BiNbO4 (space group P-1), Si substituting for Bi (6-fold site), 1 in 4
functional: r²SCAN
substitution energy: -0.86 eV

Se2Y3 (space group R-3c), (10-11) facet, 8.5 Å thick film
functional: GGA-PBEsol
density of states within about 0.2 eV of the Fermi level: 0.856 states/eV per atom

AsSn, (110) thin film, ~12 Å thick
functional: r²SCAN
density of states within about 0.2 eV of the Fermi level: 0.386 states/eV per atom

AlMn3Nb2 (space group P63/mmc)
functional: SevenNet-0 (machine-learned potential)
bulk modulus: 183 GPa